Computed values

| crystal | system | functional | remark | ¹¹⁵In quadrupole coupling C_Q (eQV_zz/h) [MHz] |
|---|---|---|---|---|
| amorphous In-Ga-Zn oxide (In:Ga:Zn = 5:1:3) | In atom (bonded to 6 O; 3.32 Å from the defect) at interstitial H (charge -1; as H on metal; nearest metals Zn at 1.7 Å, In at 1.9 Å, Zn at 2.6 Å, In at 3.2 Å and In at 3.3 Å) | HSE06 on r2SCAN geometries | such values missed their lab check, which had only other elements; a learned potential made the glass; usually not the lowest form at this charge; includes a lasting rearrangement of the glass | -152 |
| In-Zn-O in the amorphous phase (In:Zn at. ratio 1:3) | In atom (bonded to 5 O; to 6 O without the defect; 2.75 Å from the defect) at two interstitial H from a split H2 (charge 0; as one H on metal and a hydroxyl; the metals nearest to either H are Zn at 1.6 Å, Zn at 1.7 Å, Zn at 2.5 Å, Zn at 2.5 Å and In at 2.7 Å) | HSE06 on r2SCAN geometries | such values missed their lab check, which had only other elements; a learned potential made the glass; includes a lasting rearrangement of the glass | 243 |
| amorphous InGaZnO_x (In/Ga/Zn molar ratio 2/3/1) | In atom (bonded to 6 O at 2.16 to 2.34 Å), sample 3, generated by quenching, no defect introduced | HSE06 on r2SCAN geometries | such values missed their lab check, which had only other elements; a learned potential made the glass | 105 |
| In-Zn-O in the amorphous phase (In:Zn at. ratio 1:5) | In atom (bonded to 5 O; 3.69 Å from the defect) at an O vacancy holding one H (charge +1; as H on metal; the missing O was bonded to 4 Zn; nearest metals Zn at 1.9 Å, Zn at 2.0 Å, Zn at 2.1 Å, Zn at 2.1 Å and Zn at 3.5 Å) | LAK on r2SCAN geometries | such values missed their lab check, which had only other elements; a learned potential made the glass | 234 |